Pt [Fm-3m, no. 225], tensile axis ∥ [111], all other σij = 0
functional: r²SCAN
remark: a lower, probably false magnetic state was set aside; past the first instability in r2SCAN
elastic strain energy per atom under a tensile strain of 20%: 242.6 meV/atom
elastic strain energy per atom under a tensile strain of 22.5%: 292.1 meV/atom
elastic strain energy per atom under a tensile strain of 25%: 341.7 meV/atom
elastic strain energy per atom under a tensile strain of 27.5%: 390.9 meV/atom
elastic strain energy per atom under a tensile strain of 30%: 439.2 meV/atom

wurtzite GaN, iron-boron pair (Fe_Ga–B_Ga), charge 0, spin 5/2, about C1 symmetry, nucleus: Fe with 4 N at 1.95 to 2.02 Å, part of the defect and with the most spin
functional: PBEsol on HSE06 geometries
remark: transition-metal guests' couplings missed their lab check; the orbital term is left out, and may be large
isotropic ⁵⁷Fe hyperfine coupling constant A_iso: -11.1 MHz
axial component T of the ⁵⁷Fe hyperfine tensor (A∥ = a_iso + 2T): -0.21 MHz

a-InGaZnO (In:Ga:Zn = 1:2:1), O atom (bonded to 1 In and 2 Ga at 1.85 to 2.11 Å), no defects, quench #7
functional: r2SCAN with semicore states
remark: such values missed their lab check; a learned potential made the glass
electric quadrupole coupling constant C_Q of the O-17 nucleus: 4.79 MHz

bare Si(100) slab with p(2×2) dimer buckling, etch step CF3I(g) → CF3 (on 1 Si) + I (on 1 Si) (CF3I breaking its C-I bond), in-plane cell area of 1.18 nm²
functional: r2SCAN+rVV10
change in surface-normal dipole per cell at the TS vs. the pre-reaction surface (outward positive): 0.01 e Å
Hirshfeld charge of the reacting Si in the TS: 0.04 e
Hirshfeld charge of the reacting C in the TS: 0.22 e
Hirshfeld charge of the reacting I in the TS: 0.06 e
Δμz per cell (surface with adsorbed products − initial surface, z pointing out of the surface): -0.17 e Å

reaction Al(MeCp)(CH3)2* → Al(CH3)2* + (MeCp)* on Al-terminated D023-ZrAl3(110)
functional: RPBE//rev-vdW-DF2
remark: this method puts whole depositions too far uphill
surface reaction energy ΔE, each adsorbate in its own cell: -0.52 eV

Hf(HCl)Cp(NH) adsorbed on Hf/N-terminated HfN(100)
functional: rev-vdW-DF2
remark: some starts fell apart, so it may be short-lived
net charge of the adsorbed species by Bader analysis: -0.57 e
adsorption-induced work function shift Δφ for a surface area of 1.03 nm² per adsorbate: 0.10 eV
ω_max of the adsorbate (harmonic): 3383 cm^-1

amorphous In2O3, In atom (bonded to 5 O; 3.89 Å from the defect) at an O vacancy (charge +2; the missing O was bonded to 4 In; nearest metals In at 2.3 Å, In at 2.5 Å, In at 2.5 Å, In at 2.7 Å and In at 3.7 Å)
functional: r²SCAN
remark: not checked against measurements; a learned potential made the glass; without the cell's charged background, about 0.2 eV higher per unit of positive charge; with the core hole its sign may differ
In 1s BE shift (initial state only) vs. mean In BE of the defect-free film: 0.14 eV
initial-state ΔBE(In 1s) vs. the same atom without the defect: 0.04 eV

solid Fe(C14H14O) (C14H14O has SMILES CC(CC([O-])=C1C=CC=C1)c1cc[cH-]c1), molecular solid, space group P212121, 4 formula units in the primitive cell
functional: r2SCAN+rVV10//rev-vdW-DF2
remark: the same calculation in rev-vdW-DF2 missed its lab check on differences between like compounds
sublimation energy at 0 K without ZPE: 122.6 kJ mol⁻¹
ΔH_sub(298 K): 116.7 kJ mol⁻¹

Ru(CO)3···H2S precursor complex on the gas-phase oxidative-addition pathway to RuH(SH)(CO)3, multiplicity: singlet
functional: PBE0-D3(BJ)//ωB97X-D3(BJ)
remark: not checked against measurements
ΔH_298 with respect to the isolated reactants: -120.4 kJ mol⁻¹

amorphous indium gallium oxide with an atomic In:Ga ratio of 1:5, O atom (bonded to 1 In and 2 Ga; 2.95 Å from the defect) at an O vacancy (charge +2; the missing O was bonded to 4 Ga; nearest metals Ga at 2.1 Å, Ga at 2.3 Å, Ga at 2.4 Å, Ga at 2.7 Å and Ga at 3.1 Å)
functional: r²SCAN
remark: not checked against measurements; a learned potential made the glass; includes a lasting rearrangement of the glass; without the cell's charged background, about 0.2 eV higher per unit of positive charge; with the core hole its sign may differ
O 1s BE shift (initial state only) vs. mean O BE of the defect-free film: 0.29 eV
initial-state ΔBE(O 1s) vs. the same atom without the defect: 0.02 eV

Zr substituting for Hf at the (101) twin boundary in monoclinic HfO2, most stable site, charge 0, one solute atom per 0.82 nm²
functional: r²SCAN
d_min(Zr-O) at the Zr solute: 2.06 Å
net Bader charge of the Zr solute: 2.69 e
Voronoi atomic volume of segregated Zr: 9.8 Å³

bond scission of adsorbed CH2CO that gives CH2C* and O* on rhodium (100)
functional: harmonic transition-state theory on optB88-vdW//rev-vdW-DF2
remark: the same calculation in rev-vdW-DF2 missed its lab check on barriers
log10 kf(200 °C) in s⁻¹: 1.3
log10 kf(300 °C) in s⁻¹: 3.4
log10 kf(400 °C) in s⁻¹: 4.9
log10 of the reverse rate constant in s⁻¹ at 300 °C, per site at unit coverages: 3.0
log10 of the fraction of gas-phase collisions with the surface that lead to reaction at 300 °C: 0.0